crystal, case, functional, Ir-O distance (bond that the reaction breaks) [Å], Ir-O Mayer bond order (bond that the reaction breaks), Si-Si distance (bond that the reaction breaks) [Å], Si-Si Mayer bond order (bond that the reaction breaks), Ir-Si distance (bond that the reaction forms) [Å], Ir-Si Mayer bond order (bond that the reaction forms)
intermediate of the gas-phase silylation Ir(hfac)(CO)2 + Si2H6 → Ir(SiH3)(CO)2 + SiH3OC(CF3)(CHC(CF3)(O)), "singlet, whose only reacting bonds are the old Ir-O and the new Ir-Si; hfac: hexafluoroacetylacetonate", ωB97X-D3(BJ), 2.09, 0.66, 3.14, 0.13, 2.36, 0.90